First-principles data

With r2SCAN+rVV10, we obtain for a full inhibitor layer of benzaldehyde (bound by benzaldehyde → C7H5O* + ½ H2) on clean molybdenum (110) surface (1.54 nm² cell, 2.0 molecules per nm²) a work function of 3.79 eV.
Calculations on an unsupported Ø 0.64 nm nanowire with [111] axial orientation, made of RhSi (space group #198) (20 atoms per repeat, as Rh10Si10) with DFT (r2SCAN) (remark: this method missed its lab check on elements' work functions; counted from a Fermi level inside its gap) yield a work function of 4.47 eV.
Calculations on a layer of adsorbed OH on silicon-terminated Mo5Si3 (110) (1.01 nm² cell) with rev-vdW-DF2 (remark: the surface itself rearranges) yield a work function (19.9 per nm²) of 3.89 eV and a mean Bader charge per adsorbate (19.9 per nm²) of -0.72 e.
Calculations on an adlayer of SiH on Si-terminated TiSi(210) (axes b < c < a) (0.97 nm² cell) with rev-vdW-DF2 yield a work function (8.2 per nm²) of 4.60 eV, a mean Bader charge per adsorbate (8.2 per nm²) of -0.21 e, a work function (10.3 per nm²) of 4.50 eV, a mean Bader charge per adsorbate (10.3 per nm²) of -0.20 e, a work function (12.3 per nm²) of 4.56 eV and a mean Bader charge per adsorbate (12.3 per nm²) of -0.20 e.
With rev-vdW-DF2, we obtain for CH3C(ads) on CoSi(100), mixed Co–Si termination (1.17 nm² cell) (remark: the surface itself rearranges; lies above a mixture of thinner and denser layers in rev-vdW-DF2) a work function (9.4 per nm²) of 3.69 eV and a mean Bader charge per adsorbate (9.4 per nm²) of -1.26 e.
With DFT (r2SCAN), we obtain for an unsupported (111) film with a thickness of 1.82 nm, made of IrAl (space group #221) (21 atomic layers, both faces Al-terminated) (remark: this method missed its lab check on elements' work functions) a work function of 4.82 eV.
Calculations on NH2 on γ-phase TiAl(110) with Al termination (1.37 nm² cell) with rev-vdW-DF2 (remark: the surface itself rearranges; at best metastable in rev-vdW-DF2) yield a work function (13.1 per nm²) of 2.44 eV, a mean Bader charge per adsorbate (13.1 per nm²) of -0.87 e, a work function (16.1 per nm²) of 2.27 eV and a mean Bader charge per adsorbate (16.1 per nm²) of -0.92 e.
With PBEsol on rescaled r2SCAN geometries, we obtain for an unsupported Ø 0.62 nm nanowire with [001] axial orientation, made of PtSi (space group #62) (12 atoms per repeat, as Pt6Si6) (remark: this method missed its lab check on elements' work functions; partly reconstructed from the ideal cut; counted from a Fermi level inside its gap) a work function of 4.79 eV.